Simulation summary

TASK on r2SCAN geometries predicts that Zn2SnO4 (P4122), with 12.5% of Zn replaced by Ta (3.1 × 10^21 cm^-3) (dopants: neutral and periodic, site neighbors: 6 O, lattice: undoped r2SCAN, site symmetry: 1, SOC: off) (remark: not checked against measurements; its carriers are neither clearly free nor bound) has a first moment of the minority-spin Ta d-derived conduction-band level, measured from the VBM of 6.04 eV, a bottom of the Ta d level in the conduction band in the minority-spin channel, referenced to the valence band maximum of 5.26 eV, an upper band edge of the Ta d level (minority spin) in the CB above the VB edge of 6.85 eV, a minority-spin Ta d-level occupancy in the CB of 0.0 % and a Ta character of the minority-spin Ta d resonance in the conduction band of 48 %.